[RPBE on rescaled r²SCAN geometries] Cu (Fm-3m), interstitial P, under 1 bar of P2, if no compound forms (remark: not checked against measurements): log10 of the equilibrium concentration of dissolved P in atoms per host atom at 100 °C = -24.0, log10 of the equilibrium concentration of dissolved P in atoms per host atom at 400 °C = -15.0, log10 of the equilibrium concentration of dissolved P in atoms per host atom at 800 °C = -10.7
[r²SCAN+rVV10] freestanding (110)-oriented tetragonal Hf0.5Zr0.5O2 (P42/nmc) thin film with a thickness of 8 cation layers, Miller indices referred to a 3.6 × 3.6 × 5.2 Å cell, alternating Hf and Zr planes, clean surface (remark: not checked against measurements; it may have no barrier to the lower form; only metastable; the k-mesh can miss a band edge): bulk-referenced electron affinity (average of the two surfaces) = 3.17 eV
[r²SCAN+rVV10] initially bare amorphous InGaZnO4, after adsorbing 3.4 HBr per nm², 1.16 nm² cell (remark: a rebuilt layer, which a real surface needn't reach; from a provisional projection; one patch of a glass that a learned potential made): mean ICOHP in the starting surface of the indium–oxygen back bonds that remain intact, surface In subsequently bonded to 1 added Br = -4.43 eV, mean ICOHP per intact In–O back bond in the modified surface, surface In carrying 1 added Br = -3.65 eV
[r²SCAN+rVV10] a 4-layer stack of WSe2 in AbA CaC AbA BcB stacking, sites lettered from the bottom, anions in capitals (remark: not checked against measurements): VBM at Γ relative to the vacuum level above = -5.145 eV, wavefunction weight on layer 1 from the bottom at the valence band edge Ev = 7 %, wavefunction weight on layer 2 from the bottom at the valence band edge Ev = 31 %, wavefunction weight on layer 3 from the bottom at the valence band edge Ev = 46 %, wavefunction weight on layer 4 from the bottom at the valence band edge Ev = 17 %, CB edge position (0.53 of the way from the zone centre to K) vs. top vacuum level = -3.854 eV